DFT results

- Sr2MnRh4As3 (space group P-4m2): DFT (r2SCAN) atomic volume 18.5 A^3/atom